First-principles data

sulfur interstitial in the subsurface region of Ta(110), S areal density 1.6 nm⁻², energetically preferred site between 2.15 and 4.3 Å deep
functional: RPBE on rescaled rev-vdW-DF2 geometries
remark: the same calculation in rev-vdW-DF2 missed its lab check on pure metals
absorption energy (S referenced to gas-phase H₂S − H₂, negative = exothermic): 0.43 eV
energy with respect to surface-adsorbed S: 3.45 eV

interstitial H in the subsurface region of the Mo/Si-terminated tetragonal MoSi₂(110) surface, H areal density 1.9 nm⁻², energetically preferred site between 2.15 and 4.3 Å deep
functional: rev-vdW-DF2
remark: this method missed its lab check on pure metals
absorption energy of H relative to ½ H₂(g) (negative = exothermic): 0.96 eV
energy with respect to surface-adsorbed H: 1.25 eV

nitrogen interstitial in the subsurface region of W(100), N areal density 1.2 nm⁻², energetically preferred site between 2.15 and 4.3 Å deep
functional: r2SCAN+rVV10 on rescaled rev-vdW-DF2 geometries
remark: the same calculation in rev-vdW-DF2 missed its lab check on pure metals
nitrogen absorption energy (gas reference: NH₃ minus 3/2 H₂, negative for exothermic uptake): 1.98 eV
energy with respect to surface-adsorbed N: 3.14 eV